Lu1 O3 (Cmcm, No. 63), (001) in-plane biaxial strain of -2% by PBEsol → volume 10.8 Å³ per atom
InCdBiBr6 (P312) by r2SCAN → volume 36.4 Å³ per atom